Computed values

Task: estimate the r²SCAN on r²SCAN+rVV10 geometries result for a surface O atom (bonded to 2 Hf, and to B of the adsorbate; 1.8 Å below the adsorbate-free surface's top heavy atom) beside intact adsorbed BF3 on amorphous HfO2 surface at a coverage of 6.7 OH per nm² (coverage 0.84 per nm²) (remark: one small patch, and a learned potential made the glass; a bond of the surface opens).
Answer: Q_Bader of O (ground state) -1.47 e and final-state partial charge on O from Bader analysis, including the charge of the core hole -0.85 e

Task: estimate the r²SCAN on r²SCAN+rVV10 geometries result for a surface O atom (bonded to Si, and to C of the adsorbate; 2.1 Å below the adsorbate-free surface's top heavy atom) beside reacted butanal (inserted into a surface Si-O bond) on amorphous SiO2 with 4.1 F atoms/nm² (coverage 0.69 per nm²) (remark: one small patch, and a learned potential made the glass; the surface is metastable, as it has a lower form; other products may be lower).
Answer: Q_Bader of O (ground state) -1.41 e and final-state partial charge on O from Bader analysis, including the charge of the core hole -0.79 e

Task: estimate the DFT-r2SCAN result for F on the O site adjacent to C on the O site in monoclinic HZO (Pc) (polar orthorhombic phase, Hf and Zr in alternate (001) planes, charge -1, on the O site with 2 Hf at 2.12 to 2.24 Å and 2 Zr at 2.15 to 2.26 Å and the O site with 2 Zr at 2.03 to 2.16 Å and 1 Hf at 2.13 Å).
Answer: net atomic charge from Bader analysis for one O atom 3.8 Å from the center of the defect -1.34 e, net atomic charge from Bader analysis for one O atom 4.1 Å from the center of the defect -1.33 e and net atomic charge from Bader analysis for one O atom 4.7 Å from the center of the defect -1.32 e

Q: What does DFT-r2SCAN give for an interstitial H atom adjacent to La on the Al site in α-aluminium oxide (R-3c) (charge -1, atom: O with 3 Al at 1.74 to 1.91 Å, 1 La at 2.16 Å and 1 O at 2.27 Å, 2.0 Å from the defect)?
A: The QTAIM atomic charge of O in the ground state is -1.59 e and the Δq_Bader(O) relative to the pristine bulk is 0.08 e.